{"formula": "YPdSb", "sg": "No. 186", "case": "(10-12) slab", "xc": "DFT-r2SCAN", "remark": "on the Sb side of (10−12), with the saddle 0.17 eV below the gas", "barrier to splitting gaseous H2 in r2SCAN [eV]": 0}
{"formula": "Ti2Al4C5", "sg": "No. 166", "case": "(0001) slab", "xc": "DFT-r2SCAN", "remark": "on (0001), next to Al and C", "barrier to splitting gaseous H2 in r2SCAN [eV]": 0.84, "energy of H2's fragments side by side in r2SCAN [eV]": 0.39, "transition-state energy for splitting H2 in r2SCAN [eV]": 0.84}
{"formula": "Lu2BiO2", "sg": "No. 139", "case": "(001) slab", "xc": "DFT-r2SCAN", "remark": "on (001), next to Bi and Lu", "barrier to splitting gaseous H2 in r2SCAN [eV]": 0.36, "barrier to splitting adsorbed H2 in r2SCAN [eV]": 0.52, "transition-state energy for splitting H2 in r2SCAN [eV]": 0.36}
{"formula": "W7Zn", "sg": "No. 67", "case": "(001) slab", "xc": "DFT-r2SCAN", "remark": "on (001), next to Zn", "barrier to splitting gaseous H2 in r2SCAN [eV]": 1.31, "transition-state energy for splitting H2 in r2SCAN [eV]": 1.31, "energy of H2's fragments side by side in r2SCAN [eV]": 0.22}
{"formula": "ZrSiSe", "sg": "No. 62", "case": "(101) slab", "xc": "DFT-r2SCAN", "remark": "on (101), with the saddle 0.11 eV below the gas", "barrier to splitting gaseous H2 in r2SCAN [eV]": 0}
{"formula": "AlZr3Ge2Te3", "sg": "No. 59", "case": "(001) slab", "xc": "DFT-r2SCAN", "remark": "on (001), nearest to Te and Zr", "barrier to splitting gaseous H2 in r2SCAN [eV]": 1.83, "transition-state energy for splitting H2 in r2SCAN [eV]": 1.83, "energy of H2's fragments side by side in r2SCAN [eV]": 1.42}
{"formula": "ε1-Cu3Ge", "case": "(001) slab", "xc": "DFT-r2SCAN", "remark": "on (001), next to Cu", "barrier to splitting gaseous H2 in r2SCAN [eV]": 0.75, "transition-state energy for splitting H2 in r2SCAN [eV]": 0.75, "energy of H2's fragments side by side in r2SCAN [eV]": 0.33}
{"formula": "Zr4TlC2Bi3", "sg": "No. 166", "case": "(0001) slab", "xc": "DFT-r2SCAN", "remark": "on (0001), next to Bi and Tl", "barrier to splitting gaseous H2 in r2SCAN [eV]": 1.55, "transition-state energy for splitting H2 in r2SCAN [eV]": 1.55, "energy of H2's fragments side by side in r2SCAN [eV]": 1.29}